Computed values

Q: What does HLE17 give for orthorhombic Hg₂MgTe₆Zn₃ in Pmm2 (at 2 GPa)?
A: The directionally averaged hole effective mass (harmonic mean) is 0.298 m0.

Q: What does DFT (r2SCAN) give for trigonal AgCsF₆Pt in P312 (on the lattice of RbAgPtF6)?
A: The ⟨dNN⟩ is 2.099 angstrom and the average distance from the Cs site to its 6 nearest neighbors is 2.821 angstrom.